With r2SCAN+rVV10, we obtain for chalcopyrite-type LiPN$_2$ a bulk modulus of 148 GPa.